First-principles data

SnHf2S4Se2 (space group Cm); HSE06+D3(BJ) (remark: without LO-TO splitting); ω_max(Γ): 334 cm⁻¹
AlAuMoTi (space group Pmmm); SevenNet-0 (machine-learned potential); E_f: -0.46 eV/atom
CuPt3CaSr (space group R3m); HSE06 hybrid DFT; volume per atom: 18.9 Å^3/atom
AlNaAsH (space group P6_3mc); HSE06 hybrid DFT; calculated minimum direct band gap: 3.420 eV
TlKH2Cl4 (space group I422); vdW-DF2; volume per atom: 26.0 Å^3/atom
PdCeP (space group P6_3/mmc); DFT-LDA; E_f: -1.18 eV/atom
Pt3Hf5 (space group P-4m2), uniaxial strain ε = +1% along [001]; GGA-PBEsol; average DOS within approximately ±0.2 eV of the Fermi level: 0.708 states/eV per atom; elastic strain energy: 1.819 meV/atom; σ (uniaxial, tension positive): 2.961 GPa
orthorhombic NiGe, +1.6% (010) biaxial strain, out-of-plane dimension fixed; r2SCAN meta-GGA (remark: without LO-TO splitting); ω_max(Γ): 263 cm⁻¹